- amorphous In-Ga-Zn oxide (In:Ga:Zn = 3:2:1), O atom (bonded to 1 Ga and 2 Zn; to 1 In, 1 Ga and 2 Zn without the defect; 2.71 Å from the defect) at interstitial H (charge -1; as H on metal; nearest metals In at 1.8 Å, Zn at 2.1 Å, Ga at 2.7 Å, Zn at 3.1 Å and Ga at 3.5 Å): r2SCAN (remark: not checked against measurements; a learned potential made the glass; usually not the lowest form at this charge; without the cell's charged background, about 0.2 eV higher per unit of positive charge; with the core hole its sign may differ) initial-state O 1s binding-energy shift (relative to its element's mean in the defect-free film) -0.41 eV, initial-state O 1s binding-energy shift (relative to the same atom without the defect) -0.61 eV
- Ga2O3 with an amorphous structure, O atom (bonded to 3 Ga; 2.89 Å from the defect) (the higher in shift of 2 such) at an O vacancy holding one H (charge +1; as H on metal; the missing O was bonded to 3 Ga; nearest metals Ga at 1.7 Å, Ga at 1.9 Å, Ga at 2.8 Å, Ga at 2.9 Å and Ga at 3.2 Å): r2SCAN (remark: not checked against measurements; a learned potential made the glass; without the cell's charged background, about 0.2 eV higher per unit of positive charge; with the core hole its sign may differ) initial-state O 1s binding-energy shift (relative to its element's mean in the defect-free film) 0.20 eV, initial-state O 1s binding-energy shift (relative to the same atom without the defect) 0.12 eV
- a-InZnO (In:Zn = 5:1), O atom (bonded to 3 In and 1 Zn; 3.93 Å from the defect) at an O vacancy with one H 2.3 Å away (charge -1; as H on metal; the missing O was bonded to 1 In and 2 Zn; the metals nearest to the vacant site are Zn at 1.5 Å, Zn at 1.6 Å, In at 1.8 Å, In at 3.0 Å and In at 3.7 Å): r2SCAN (remark: not checked against measurements; a learned potential made the glass; it may ionize in a larger cell; metals trap two of the electrons, and in HSE06 such forms are almost never as stable as charge +1; without the cell's charged background, about 0.2 eV higher per unit of positive charge; with the core hole its sign may differ) initial-state O 1s binding-energy shift (relative to its element's mean in the defect-free film) 0.12 eV, initial-state O 1s binding-energy shift (relative to the same atom without the defect) -0.04 eV
- a-InGaO (In:Ga = 2:1), O atom (neighbours In at 2.07 Å (which has 5 O), In at 2.07 Å (5 O), In at 2.09 Å (6 O)), quenched sample no. 6, free of defects: r2SCAN (remark: not checked against measurements; a learned potential made the glass) initial-state O 1s binding-energy shift (relative to its element's mean in the defect-free film) -0.44 eV
- InGaZnO4 with an amorphous structure, O atom (bonded to 3 Ga; 2.99 Å from the defect) at an O vacancy with one H 4.2 Å away (charge -1; as H on metal; the missing O was bonded to 2 In, 1 Ga and 1 Zn; the metals nearest to the vacant site are In at 1.6 Å, In at 2.0 Å, Zn at 2.2 Å, Ga at 3.3 Å and Ga at 3.4 Å): r2SCAN (remark: not checked against measurements; a learned potential made the glass; metals trap two of the electrons, and in HSE06 such forms are almost never as stable as charge +1; without the cell's charged background, about 0.2 eV higher per unit of positive charge; with the core hole its sign may differ) initial-state O 1s binding-energy shift (relative to its element's mean in the defect-free film) 0.25 eV, initial-state O 1s binding-energy shift (relative to the same atom without the defect) 0.20 eV
- a-InGaO (In:Ga = 1:1), O atom (bonded to 1 In and 2 Ga; 3.27 Å from the defect) at an O vacancy holding one H (charge +1; as H on metal; the missing O was bonded to 3 Ga; nearest metals Ga at 1.7 Å, Ga at 2.0 Å, Ga at 2.3 Å, Ga at 3.3 Å and In at 3.5 Å): r2SCAN (remark: not checked against measurements; a learned potential made the glass; without the cell's charged background, about 0.2 eV higher per unit of positive charge; with the core hole its sign may differ) initial-state O 1s binding-energy shift (relative to its element's mean in the defect-free film) 0.18 eV, initial-state O 1s binding-energy shift (relative to the same atom without the defect) 0.08 eV
- a-InZnO (In:Zn = 2:1), O atom (bonded to 3 In and 1 Zn; 3.09 Å from the defect) at interstitial H (charge -1; as H on metal; nearest metals In at 1.9 Å, In at 2.0 Å, Zn at 2.9 Å, In at 3.1 Å and In at 3.1 Å): r2SCAN (remark: not checked against measurements; a learned potential made the glass; usually not the lowest form at this charge; without the cell's charged background, about 0.2 eV higher per unit of positive charge; with the core hole its sign may differ) initial-state O 1s binding-energy shift (relative to its element's mean in the defect-free film) 0.25 eV, initial-state O 1s binding-energy shift (relative to the same atom without the defect) 0.27 eV
- amorphous multicomponent oxide with In, Ga and Zn cations in a mole ratio of 2:1:2, O atom (bonded to 2 In, 1 Ga and 1 Zn; 3.18 Å from the defect) at an O vacancy (charge 0; the missing O was bonded to 2 In and 1 Zn; nearest metals In at 1.7 Å, In at 1.9 Å, Zn at 2.0 Å, Zn at 2.9 Å and Ga at 3.6 Å): r2SCAN (remark: not checked against measurements; a learned potential made the glass; with the core hole its sign may differ) initial-state O 1s binding-energy shift (relative to its element's mean in the defect-free film) -0.37 eV, initial-state O 1s binding-energy shift (relative to the same atom without the defect) 0.10 eV